First-principles data

r2SCAN+rVV10 gives the reaction AlMe3 → AlMe2* + Me* (dissociative adsorption) on bare Cu(110) (1.08 nm² cell) a Al-C distance at the transition state (a bond that the reaction breaks) of 2.69 Å and a lower bound on the transition state's imaginary frequency of 91 cm-1.

r2SCAN+rVV10 predicts that the reaction AlMe2Cl → AlMeCl* + Me* (dissociative adsorption) on clean TiN(100) (1.16 nm² surface cell) (remark: its electronic state is in doubt) has a Al-C distance at the transition state (a bond that the reaction breaks) of 3.23 Å and a lower bound on the transition state's imaginary frequency of 132 cm-1.